Calculated properties

1. TaCrP in P4/nmm, No. 129: DFT (r2SCAN) magnitude of the Cr spin magnetic moment with spin-orbit coupling 1.52 μ_B
2. Li4PbCu3F12 in Im-3: DFT (r2SCAN) magnitude of the Cu spin magnetic moment with spin-orbit coupling 0.76 μ_B, total spin moment M_spin with spin–orbit coupling (SOC) 3.00 μB per formula unit
3. Tl3Sr2US6 in C2/m: r2SCAN+rVV10 magnitude of the U spin magnetic moment with spin-orbit coupling 1.11 μ_B
4. PbHgPaBr₆ in P-31c, No. 163: r2SCAN+rVV10 magnitude of the Pa spin magnetic moment with spin-orbit coupling 0.90 μ_B, total spin moment M_spin with spin–orbit coupling (SOC) 0.94 μB per formula unit
5. Ta₄FeSi₃ in I4/mcm, No. 140: DFT (r2SCAN) magnitude of the Fe spin magnetic moment with spin-orbit coupling 2.63 μ_B, total spin moment M_spin with spin–orbit coupling (SOC) 2.49 μB per formula unit
6. K2PuHfTe4 in P2/m: r2SCAN+rVV10 magnitude of the Pu spin magnetic moment with spin-orbit coupling 4.96 μ_B, magnitude of the Hf spin magnetic moment with spin-orbit coupling 0.33 μ_B, total spin moment M_spin with spin–orbit coupling (SOC) 5.81 μB per formula unit
7. TlNiSO₄ in P2₁/m, No. 11: r2SCAN+U magnitude of the Ni spin magnetic moment with spin-orbit coupling 1.09 μ_B
8. SrEuMgWO₆ in F-43m, No. 216: DFT (r2SCAN) magnitude of the Eu spin magnetic moment with spin-orbit coupling 6.72 μ_B, total spin moment M_spin with spin–orbit coupling (SOC) 6.97 μB per formula unit
9. Ra₄GdIr₃O₁₂ in R-3m, No. 166: DFT (r2SCAN) magnitude of the Gd spin magnetic moment with spin-orbit coupling 6.79 μ_B
10. YbUTe₄ in Imm2, No. 44: r2SCAN+rVV10 magnitude of the Yb spin magnetic moment with spin-orbit coupling 0.29 μ_B, magnitude of the U spin magnetic moment with spin-orbit coupling 1.95 μ_B
11. Tl₂PbCuF₆ in P-1, No. 2: r2SCAN+U magnitude of the Cu spin magnetic moment with spin-orbit coupling 0.79 μ_B
12. U₂RhSi₃ in P6/mmm, No. 191: DFT (r2SCAN) magnitude of the U spin magnetic moment with spin-orbit coupling 2.13 μ_B
13. Cs₃NpF₆ in C2/m, No. 12: DFT (r2SCAN) magnitude of the Np spin magnetic moment with spin-orbit coupling 3.30 μ_B, total spin moment M_spin with spin–orbit coupling (SOC) 3.88 μB per formula unit
14. Tl₂Fe₃S₄ in Ibam, No. 72: DFT (r2SCAN) magnitude of the Fe spin magnetic moment with spin-orbit coupling 3.19 μ_B, magnitude of the S spin magnetic moment with spin-orbit coupling 0.11 μ_B
15. Rb₂CeNpS₆ in Fm-3m, No. 225: r2SCAN+rVV10 magnitude of the Np spin magnetic moment with spin-orbit coupling 1.41 μ_B
16. HfNi₄Ir in F-43m, No. 216: DFT (r2SCAN) magnitude of the Ni spin magnetic moment with spin-orbit coupling 0.39 μ_B, magnitude of the Ir spin magnetic moment with spin-orbit coupling 0.26 μ_B, total spin moment M_spin with spin–orbit coupling (SOC) 1.43 μB per formula unit
17. CuMnWO6 in P42nm: r2SCAN+U magnitude of the Cu spin magnetic moment with spin-orbit coupling 0.73 μ_B, magnitude of the Mn spin magnetic moment with spin-orbit coupling 2.71 μ_B, total spin moment M_spin with spin–orbit coupling (SOC) 2.00 μB per formula unit
18. Fe3Ir2 in C2/m: DFT (r2SCAN) magnitude of the Fe spin magnetic moment with spin-orbit coupling 3.01 μ_B
19. ThHfCo₂H₆ in R-3m, No. 166: DFT (r2SCAN) magnitude of the Co spin magnetic moment with spin-orbit coupling 1.06 μ_B, total spin moment M_spin with spin–orbit coupling (SOC) 2.00 μB per formula unit
20. CoIr₄ in R-3m, No. 166: DFT (r2SCAN) magnitude of the Co spin magnetic moment with spin-orbit coupling 1.97 μ_B, magnitude of the Ir spin magnetic moment with spin-orbit coupling 0.11 μ_B, total spin moment M_spin with spin–orbit coupling (SOC) 2.05 μB per formula unit
21. MnTe₆O₁₃ in R-3, No. 148: r2SCAN+U magnitude of the Mn spin magnetic moment with spin-orbit coupling 4.22 μ_B
22. CoRh3Pt in Cmcm: DFT (r2SCAN) magnitude of the Co spin magnetic moment with spin-orbit coupling 2.23 μ_B
23. La₂AgSb in P4/mmm, No. 123: r2SCAN+rVV10 magnitude of the La spin magnetic moment with spin-orbit coupling 0.21 μ_B, total spin moment M_spin with spin–orbit coupling (SOC) 0.83 μB per formula unit
24. Ni₂GaSbO₆ in R3, No. 146: r2SCAN+U magnitude of the Ni spin magnetic moment with spin-orbit coupling 1.68 μ_B